Calculated properties

Compound	Space group	Case	Method	Result	experiment
rock-salt rubidium chloride	-	after r2SCAN+rVV10 structural relaxation	TASK	calculated band gap 8.54 eV	band gap 8.29 eV
NbCsB2O6	Pmn2_1, orthorhombic	-	vdW-DF3-opt2	formation energy -2.67 eV per atom	-